- B substituting for Si at the Σ9 (221)[1-10] symmetric tilt grain boundary in diamond-cubic Si, Si site at 1.2 Å from the boundary plane, net charge -1, 1 solute/1.33 nm²: r2SCAN meta-GGA (remark: not checked against measurements; no finite-size charge correction) segregation energy from a substitutional site in bulk Si (negative if bound) -0.15 eV